Experimentally, Sr2TiO4 (I4/mmm) has a density of 4.7 g/cm³. Within r2SCAN meta-GGA, Ruddlesden-Popper Sr2TiO4 [I4/mmm] is found to have a mass per unit volume of 5.01 g/cm3, an energy relative to competing phases of -11 meV/atom and a cohesive energy of 6.15 eV/atom.
AgZn₁₆Si₁₅O₄₈ [P1, #1] was studied in r2SCAN meta-GGA, where its mass per unit volume equals 4.38 g/cm3.
Ba₃InO [Pm3̄m, #221] was studied in r2SCAN meta-GGA, where its mass per unit volume equals 5.38 g/cm3, its energy relative to competing phases equals -24 meV/atom, its cohesive energy equals 3.67 eV/atom and its DOS at EF equals 0.68 per eV per atom.
Tb3Pt4Si4 [Immm] was studied in r2SCAN meta-GGA, where its mass per unit volume equals 11.67 g/cm3, its energy relative to competing phases equals 65 meV/atom and its DOS at EF equals 0.35 per eV per atom.
Within DFT (PBEsol), Pd₆Ag₃Te [P2₁/m, #11] is found to have a mass per unit volume of 11.38 g/cm3, an energy relative to competing phases of 8 meV/atom and a DOS at EF of 0.44 per eV per atom.
Within r2SCAN meta-GGA, LiRuGe₄ [I4/mcm, #140] is found to have a mass per unit volume of 6.96 g/cm3, an energy relative to competing phases of 49 meV/atom, a cohesive energy of 4.09 eV/atom and a DOS at EF of 0.28 per eV per atom.
Pr₇Ni₃ [P6₃mc, #186] was studied in BEEF-vdW, where its mass per unit volume equals 6.81 g/cm3 and its DOS at EF equals 1.21 per eV per atom.
Within r2SCAN meta-GGA, NdMg₁₂ [I4/mmm, #139] is found to have a mass per unit volume of 2.33 g/cm3, an energy relative to competing phases of -2 meV/atom and a DOS at EF of 0.36 per eV per atom.
Within r2SCAN+rVV10, MgMoN₂ [P6₃/mmc, #194] is found to have a mass per unit volume of 6.19 g/cm3, a cohesive energy of 5.11 eV/atom and a DOS at EF of 0.335 per eV per atom.
Within r2SCAN meta-GGA, Y₈GaB₃₂ [Imm2, #44] (nonmagnetic calculation) is found to have a mass per unit volume of 4.42 g/cm3, a cohesive energy of 6.25 eV/atom and a DOS at EF of 0.13 per eV per atom.
Within r2SCAN meta-GGA, KTaWO6 [R3m] is found to have a mass per unit volume of 6.93 g/cm3, an energy relative to competing phases of 52 meV/atom and a cohesive energy of 6.39 eV/atom.
Sr₄V₄O₁₁ [Pm, #6] was studied in r2SCAN meta-GGA, where its mass per unit volume equals 5.18 g/cm3, its energy relative to competing phases equals 22 meV/atom and its cohesive energy equals 5.95 eV/atom.
Within r2SCAN meta-GGA, Ca₁₉Ag₈N₇ [Fm3̄m, #225] is found to have a mass per unit volume of 3.77 g/cm3, an energy relative to competing phases of 54 meV/atom, a cohesive energy of 3.44 eV/atom and a DOS at EF of 0.55 per eV per atom.
Within r2SCAN meta-GGA, La₃Hg [Pm3̄m, #221] is found to have a mass per unit volume of 8.11 g/cm3, an energy relative to competing phases of 81 meV/atom, a cohesive energy of 3.31 eV/atom and a DOS at EF of 1.23 per eV per atom.
Zr₄CoN₂ [Cmcm, #63] was studied in r2SCAN meta-GGA, where its mass per unit volume equals 7.14 g/cm3, its energy relative to competing phases equals 1 meV/atom, its cohesive energy equals 6.54 eV/atom and its DOS at EF equals 0.42 per eV per atom.
In experiments on ZrS3 (P21/m), the density is 3.66 g/cm³ (monoclinic, 298 K). Within r2SCAN+D4, zirconium trisulphide [P2₁/m, #11] is found to have a mass per unit volume of 3.68 g/cm3 and an energy relative to competing phases of -87 meV/atom.